First-principles data

[r²SCAN] Pd14ZnBi in P4/mmm: energy of formation = -0.1 eV per atom
[r²SCAN] V₈Ge₂C₃N₃ in P3̄m1: energy of formation = -0.8 eV per atom
[r2SCAN+rVV10] dicesium hexachloroiridate (Cs₂IrCl₆) in Fm3̄m: energy of formation = -1.6 eV per atom
[r²SCAN] Sn₂NiSc₃ in Pnma: energy of formation = -0.7 eV per atom
[r²SCAN] AlPdCa₂O₆ in P2₁/c: energy of formation = -2.3 eV per atom
[r²SCAN] Li2CuBr3 in Imm2: energy of formation = -1.3 eV per atom
[r²SCAN] ScZr5Ru4 in P4/mmm: energy of formation = -0.5 eV per atom
[r²SCAN] Ag₂RhCa₃ in Cmmm: energy of formation = -0.3 eV per atom
[r²SCAN] ScNbP₂O₁₂S in Cc: energy of formation = -2.5 eV per atom
[r²SCAN] Ca11AlAs9 in Iba2: energy of formation = -1.3 eV per atom
[r²SCAN] AgZn7 in Fm-3m: energy of formation = 0.0 eV per atom
[r²SCAN] Al₃NiV₁₂ in Pmmm: energy of formation = -0.2 eV per atom
[r2SCAN+rVV10] Pt₃Pb₂O₈ in C2/m: energy of formation = -0.9 eV per atom
[r²SCAN] HfRhPdZn in F-43m: energy of formation = -0.7 eV per atom
[r²SCAN] Pt₂Ta₅Ti in P4̄m2: energy of formation = -0.5 eV per atom
[r²SCAN] In₂Pt₂Sr in P2₁/m: energy of formation = -0.8 eV per atom